Within HSE06 on r2SCAN geometries, an O atom (bonded to 2 Ga and 1 Zn; to 1 In, 2 Ga and 1 Zn without the defect; 3.38 Å from the defect) at interstitial H (charge -1; as H on metal; nearest metals In at 2.0 Å, In at 2.0 Å, Zn at 2.4 Å, Zn at 2.9 Å and In at 3.1 Å) in amorphous InGaZnO4 of low density (5.53 g/cm³) (remark: such values missed their lab check; a learned potential made the glass; usually not the lowest form at this charge) is found to have a ¹⁷O quadrupolar coupling constant C_Q of 4.28 MHz.